First-principles data

Cu3As(11-21) slab (P6_3cm) by r2SCAN -> surface energy σ 0.55 J/m^2
Si7B5C7 (Cm) by HSE06 -> calculated band gap Eg 3.04 eV
La2BaO4 (P3m1) by r2SCAN+rVV10 -> ΔHf -3.45 eV per atom
Pt6Sr2Si (R-3m) by r2SCAN -> ρ 13.68 g/cm^3, signed distance to the hull of all other phases (positive above) 60 meV per atom, cohesive energy (E_coh) 5.53 eV per atom, density of states at the Fermi level 0.33 per eV per atom